Ga2Al2AsSb3 (P3m1, #156), point defect Va_Sb⁰ (next to 1 Al and 3 Ga), supercell of 32 atoms by DFT-r2SCAN => density of states within about 0.4 eV of the Fermi level 0.088 states/eV per atom
La2RhAgBi4 (P-4m2), neutral Bi vacancy (site 1 of 3), 32-atom cell by BEEF-vdW => density of states within about 0.4 eV of the Fermi level 0.670 states/eV per atom
InRhF6 (C2/m, #12) by rVV10 (remark: without LO-TO splitting) => highest zone-center phonon 577 cm-1
PbBrI (100) surface (Pnma, #62), 8.7 Å thick film by rMS-RPBEl => ionization potential 5.8 eV
Ag2AlTe3 (Cc) by PET-OMat-S (machine-learned potential) => formation energy -0.2 eV/atom
Ti5AlSb2 (101) surface (I4/mcm, #140), 11.5 Å thick film by DFT-PBEsol => density of states within about 0.2 eV of the Fermi level 1.182 states/eV per atom
CrRh3 (Pm-3m), Ga substituting for Rh, 1 in 24 by SevenNet-l3i5 (machine-learned potential) => substitution energy -0.8 eV
InAl5P5Sb (Cm, #8), point defect Ge_P (site 2 of 5), 1/15 substitution by DFT-r2SCAN (remark: doubtful) => net spin moment of the cell 0.221 μB, largest spin moment on one atom 0.034 μB